Computed values

- an α-In2Se3-type monolayer of In2S3, at -2% biaxial strain, uniform polarization reversal at fixed lattice, starting with the fourfold metal below and sixfold above, s is the path length over all atoms: r2SCAN+rVV10 (remark: not checked against measurements) height of the middle anion above the metals' mean at s = 0.38 Å 0.35 Å, height of the middle anion above the metals' mean at s = 0.83 Å 0.31 Å, height of the middle anion above the metals' mean at s = 1.24 Å 0.24 Å, height of the middle anion above the metals' mean at s = 1.63 Å 0.16 Å, height of the middle anion above the metals' mean at s = 1.99 Å 0.08 Å, height of the middle anion above the metals' mean at s = 2.39 Å 0.00 Å